We ran N12 on the point defect Ta_Nb (site 1 of 3) in Nb3V2CN4 (P3m1, No. 156) (on 1 of 12 sublattice sites) (remark: doubtful: it includes the strain energy of another functional's geometry) and found that its ΔE_sub is 0.0 eV. When BaSrPtO3(100) (C2/m, No. 12) (6.5 Å slab) is calculated with GGA-PBEsol, the electron affinity is 1.6 eV. We ran HISS on MnFeIr4Ga8 (C2/m, No. 12) and found that its N(E) within ~0.4 eV of E_F is 0.213 states/eV per atom, its spin polarisation of the electronic states near the Fermi level is -24.49 % and its largest on-site spin moment is 4.110 Bohr magnetons. When Zn substituting for Ga in MgZrGa2 (P4/mmm) (1 in 16) is calculated with r²SCAN, the ΔE_sub is 0.2 eV. When the point defect Co_Ni (site 1 of 3) in Ni7Ge (P-6m2, No. 187) (x_Co = 7.14%) is calculated with r²SCAN, the a-axis lattice constant is 4.956 Å, the cell length c is 4.073 Å, the average of the 12 shortest interatomic distances from the doping site is 2.478 Å and the lattice volume change on a per-atom basis is 0.168 %. When the point defect Vac_Zn⁰ in TiNi9Zn2 (P4/mmm, No. 123) (48-site supercell, all Δμ = 0 relative to the elemental phases) is calculated with GGA-PBEsol, the formation energy E_f is 2.6 eV. We ran HSE on the point defect Eu_Ba in Ba3Au4Al4 (I-42m, No. 121) (on 1 of 9 sublattice sites) (remark: doubtful) and found that its ΔE_sub is -0.3 eV. We ran HSE06+D3(BJ) on Nb3Mo9S6As2Se16 (P31m) (close pair) (remark: doubtful: it includes the strain energy of another functional's geometry) and found that its pair association energy (negative favors association) is -0.026 eV. We ran BEEF-vdW on a neutral K-on-Rb antisite (site 1 of 3) in ordered Rb1.5K0.5AgP (Pm) (32-atom cell, chemical potentials of the pure elements) (remark: doubtful: it includes the strain energy of another functional's geometry) and found that its formation energy E_f is -0.1 eV. We ran r²SCAN on Zr3MnAl3Si2(10-10) (P-62m, No. 189) (5.7 Å slab) and found that its surface energy is 1.7 J m-2. We ran r²SCAN on the point defect Na_Nb in CuAu-type NbIr (on 1 of 16 sublattice sites) and found that its a-axis lattice constant is 2.873 Å, its cell length c is 3.839 Å, its average of the 12 shortest interatomic distances from the doping site is 2.844 Å and its lattice volume change on a per-atom basis is 0.026 %. When Mg3Cu2Zn2P4 (P-3m1, No. 164) is calculated with r²SCAN, the a-axis lattice constant is 3.911 Å and the cell length c is 13.51 Å.